formula & system & method & remark & barrier height measured from the adsorbed state [eV] \\
\hline
bare TiN(100) & reaction [C4H9O3P]H* + RuO4 → [C4H9O3P]ORuO2(OH)* at a full inhibitor layer of butylphosphonic acid (bound by BuPO3H2 → PC4H10O3* + ½ H2; 5.6 per nm²), 1.78 nm² cell & r2SCAN+rVV10 & not checked against measurements; an unconfirmed saddle; its electronic state is in doubt; the adsorbed precursor is ionized, so this holds only at about one per cell & 1.46 \\